formula & system & method & remark & result \\
\hline
clean Cu(111) surface & tetraisopropoxohafnium adsorbed on a full inhibitor layer of acetylacetone (enol) (bound by Hacac → C5H7O2* + ½ H2; 2.7 per nm²), 1.48 nm² cell & transition-state theory on r2SCAN+rVV10 & not checked against measurements; the inhibitors move aside, over an unknown barrier; with estimated vibrations & Arrhenius activation energy of molecular desorption (250 °C) 1.01 eV; log10 of the prefactor of molecular desorption in s⁻¹ (250 °C) 21.0; log10 of the rate constant of molecular desorption in s⁻¹ (150 °C) 8.9; log10 of the rate constant of molecular desorption in s⁻¹ (250 °C) 11.3; log10 of the rate constant of molecular desorption in s⁻¹ (350 °C) 12.8 \\
the aqueous conversion of [TiBr(OH)3(H2O)2] (distorted octahedral, singlet) to [TiBr(OH)3(H2O)] (trigonal bipyramidal, singlet) & balanced by liquid water & ωB97M-V/SMD//B3LYP-D4 with no outer waters & not checked against measurements & standard Gibbs energy change at 25 °C 10.7 kJ/mol \\
amorphous mixed oxide of indium, gallium and zinc in the atomic proportions 3:2:1 & In atom (neighbours O at 2.03, 2.12, 2.13, 2.18 and 2.29 Å; nearest metal Ga at 3.13 Å; 4.57 Å from the defect) at an O vacancy holding one H (charge 0; as H on metal; the missing O was bonded to 2 In and 1 Ga; nearest metals Ga at 1.9 Å, In at 2.0 Å, In at 2.3 Å, Ga at 3.3 Å and Zn at 3.4 Å) & LAK on r2SCAN geometries & not checked against measurements; a learned potential made the glass; it may ionize in a larger cell; the isotropic part lacks core polarization; this form is never the stable one in HSE06 & isotropic ¹¹⁵In hyperfine coupling 87.0 MHz; principal ¹¹⁵In hyperfine value (smallest in size) 84.0 MHz; principal ¹¹⁵In hyperfine value (middle in size) 84.0 MHz; principal ¹¹⁵In hyperfine value (largest in size) 93.0 MHz \\
reaction ScBr* → Sc* + Br* on Al/Sc-terminated Al3Sc(111) precovered with 12.1 N per nm² & 1.16 nm² cell & harmonic transition-state theory on r2SCAN+rVV10//rev-vdW-DF2 & the same calculation in rev-vdW-DF2 missed its lab check on clean surfaces' barriers; the surface itself rearranges; the layer rearranges into a higher form than its reference, and a lower one may exist; the layer has a lower arrangement that the search missed; the barrier may be too high, as the path starts above the reactants' lowest state; the saddle has no imaginary mode on a rigid slab; may include a further rebuilding of the surface & log10 of the forward rate constant in s⁻¹ (200 °C) 2.9; log10 of the forward rate constant in s⁻¹ (300 °C) 4.5; log10 of the forward rate constant in s⁻¹ (400 °C) 5.7 \\
single H atom trapped in an O vacancy in amorphous InGaZnO4, cooled at 270 K/ps & charge -1, with H bonded to Ga at 1.55 Å, and 2.79 Å from the nearest O & r²SCAN & a learned potential made the glass; this method's wavenumbers just missed their lab check & highest harmonic wavenumber of H 1926 cm-1; Bader charge of H -0.40 e \\
Cu2O(100) with 5.6×10¹⁴ cm⁻² bridging OH (copper native oxide model) & reaction [C4H9S]* + Ru(tmm)(CO)3 → [C4H9S]Ru(tmm)(CO)2* + CO (Ru(tmm)(CO)3 = tricarbonyl(trimethylenemethane)ruthenium) at a full inhibitor layer of butanethiol (bound by BuSH + OH* → C4H9S* + H2O; 5.6 per nm²), 1.43 nm² cell & r2SCAN+rVV10 & not checked against measurements; from a constrained structure, not a true saddle & transition-state energy (relative to the separated reactants) 5.63 eV; activation barrier (from the adsorbed state) 6.01 eV \\
an intermediate of the gas-phase oxidative addition Ru(dmbd)(CO)2 + HCl → RuH(dmbd)Cl(CO)2 & singlet, with both the old and the new bonds; dmbd: 2,3-dimethylbutadiene & r2SCAN-D4//ωB97X-D3(BJ) & not checked against measurements & enthalpy at 298 K relative to the separated reactants -39.5 kJ/mol \\
reaction WOF4* + SiI3* → WOF3* + SiFI3* on the Si-terminated tetragonal WSi2(112) surface & - & optB88-vdW//rev-vdW-DF2 & this method puts whole depositions too far uphill & reaction energy (each species adsorbed separately) -0.87 eV \\
reaction AlH3(N(CH3)3)* → AlH2(N(CH3)3)* + H* on Al-terminated θ-CuAl2(001) precovered with 2.2 dmap per nm² & 1.83 nm² cell, dmap: 1-dimethylamino-2-propoxide & harmonic transition-state theory on optB88-vdW//rev-vdW-DF2 & the same calculation in rev-vdW-DF2 missed its lab check on clean surfaces' barriers; the saddle has no imaginary mode on a rigid slab; the surface itself rearranges; may be too fast, as any rise to the separated fragments isn't counted & log10 of the reaction probability per collision from the gas (300 °C, if the layer doesn't block it) -1.7 \\
polar orthorhombic (Pca21) Hf0.5Zr0.5O2 with Sc on 12.5% of the cation sites and Nb on 12.5% of the cation sites & stress-free, one quasi-random Hf12Zr12Sc4Nb4O64 cell & r2SCAN+rVV10 & - & density 7.556 g/cm³; effective polar phonon frequency 306 cm-1 \\
amorphous mixed oxide of indium, gallium and zinc in the atomic proportions 2:2:1 & Zn atom (neighbours O at 1.91, 1.94, 1.99 and 2.02 Å; nearest metal In at 3.08 Å), defect-free, quenched sample 3 & HSE06 ΔSCF on r2SCAN geometries & not checked against measurements; a learned potential made the glass & core-level Zn 2p binding-energy shift (relative to its element's mean in the defect-free film) 0.22 eV \\
the reaction cyclo[C(CH3)CH2CH2CHCH]* → MeCpH* + H* on Ir(211) & MeCpH: 1-methylcyclopentadiene & optB88-vdW//rev-vdW-DF2 & not checked against measurements & reaction energy (each species adsorbed separately) -0.73 eV \\